Simulation summary

An H that isn't a hydroxyl's at an O vacancy holding one H (charge 0; with one electron trapped on metals) in amorphous In-Ga-Zn-O (In:Ga:Zn = 4:1:1) was studied in LAK on r2SCAN geometries (remark: not checked against measurements; a learned potential made the glass; such forms are almost never the stable ones; most sites may ionize in a larger cell; some sites aren't minima in HSE06; some sites ionize in HSE06; some sites have a separate and much higher structure than the next lower charge's), where its A_iso(¹H) (avg. of 10 sites) equals 35 MHz, its ¹H hyperfine Fermi contact term (minimum over 10 sites) equals 7.0 MHz, its isotropic part of the ¹H hyperfine tensor (highest value among 10 sites) equals 89 MHz and its 1σ width of the distribution of ¹H isotropic hyperfine couplings over 10 sites equals 31 MHz.

Within LAK on r2SCAN geometries, an H atom (neighbours Ga at 1.74 Å (which has 3 O), Zn at 1.81 Å (3 O); nearest O at 2.72 and 2.82 Å) at an O vacancy holding one H (charge 0; as H on metal; the missing O was bonded to 2 Ga and 2 Zn; nearest metals Zn at 2.0 Å, Zn at 2.1 Å, Ga at 2.1 Å, Ga at 2.3 Å and Zn at 3.1 Å) in amorphous In-Ga-Zn-O (In:Ga:Zn = 1:3:6) (remark: not checked against measurements; a learned potential made the glass; this form is never the stable one in HSE06) is found to have an isotropic hyperfine constant A_iso of ¹H of 49.6 MHz, a smallest-magnitude principal value of the ¹H hyperfine tensor of 45.1 MHz, a second-strongest principal hyperfine coupling to the hydrogen-1 nucleus of 46.0 MHz and a largest-magnitude eigenvalue of the ¹H hyperfine matrix of 57.7 MHz.

Within LAK on r2SCAN geometries, an H atom (neighbours Ga at 1.57 Å (which has 4 O); nearest O at 2.48 and 2.48 Å) at an O vacancy with one H 2.3 Å away (charge 0; as H on metal; the missing O was bonded to 1 In and 2 Ga; the metals nearest to the vacant site are Ga at 1.7 Å, Ga at 2.0 Å, In at 2.2 Å, Zn at 3.1 Å and Ga at 3.2 Å) in amorphous In-Ga-Zn-O (In:Ga:Zn = 1:4:1) (remark: not checked against measurements; a learned potential made the glass; this form is never the stable one in HSE06) is found to have an isotropic hyperfine constant A_iso of ¹H of 126 MHz, a smallest-magnitude principal value of the ¹H hyperfine tensor of 123 MHz, a second-strongest principal hyperfine coupling to the hydrogen-1 nucleus of 124 MHz and a largest-magnitude eigenvalue of the ¹H hyperfine matrix of 131 MHz.

An H that isn't a hydroxyl's at an O vacancy holding one H (charge 0; with one electron trapped on metals) in amorphous indium-gallium oxide (1:5 In:Ga) was studied in HSE06 on r2SCAN geometries (remark: not checked against measurements; a learned potential made the glass; such forms are almost never the stable ones; some sites may ionize in a larger cell; some sites aren't minima in HSE06; some sites have a separate and much higher structure than the next lower charge's), where its A_iso(¹H) (avg. of 25 sites) equals 42 MHz, its ¹H hyperfine Fermi contact term (minimum over 25 sites) equals 2.0 MHz, its isotropic part of the ¹H hyperfine tensor (highest value among 25 sites) equals 261 MHz, its 1σ width of the distribution of ¹H isotropic hyperfine couplings over 25 sites equals 61 MHz, its isotropic ¹H hyperfine constant averaged over the 6 sites coordinated by 1 Ga equals 39 MHz and its isotropic ¹H hyperfine constant averaged over the 9 sites coordinated by 2 Ga equals 25 MHz.